First-principles data

- tetragonal FeAl (P4/mmm, #123): DFT (r2SCAN) Js 0.00 T, absolute spin polarisation at the Fermi level 0.00 %, energy of the lowest non-ferromagnetic order relative to the ferromagnetic state -180 meV per magnetic atom
- FeIr3 (I4/mmm): DFT (r2SCAN) Js 0.75 T, absolute spin polarisation at the Fermi level 1 %, energy of the lowest non-ferromagnetic order relative to the ferromagnetic state 5 meV per magnetic atom
- cubic MnPd6Bi (Fm-3m, #225): DFT (r2SCAN) Js 0.00 T, absolute spin polarisation at the Fermi level 0.00 %
- Ba2InOsO6 (Fm-3m): DFT (r2SCAN) Js 0.00 T, energy of the lowest non-ferromagnetic order relative to the ferromagnetic state -33 meV per magnetic atom
- tetragonal Ti2VO4 (P4_322, #95): r2SCAN+U Js 0.00 T
- trigonal LaIr2O6 (P-31m, #162): DFT (r2SCAN) Js 0.00 T, energy of the lowest non-ferromagnetic order relative to the ferromagnetic state -7 meV per magnetic atom
- cubic MnIr7 (Fm-3m, #225): DFT (r2SCAN) Js 0.00 T, absolute spin polarisation at the Fermi level 0.00 %
- orthorhombic Gd2Ni2O5 (Ima2, #46): r2SCAN+U Js 0.00 T, energy of the lowest non-ferromagnetic order relative to the ferromagnetic state -31 meV per magnetic atom
- orthorhombic Ca6Pd5 (Immm, #71): r2SCAN-L Js 0.00 T, absolute spin polarisation at the Fermi level 0.00 %
- rhombohedral Zr3N (R-3c, #167): r2SCAN-L Js 0.00 T, absolute spin polarisation at the Fermi level 0.00 %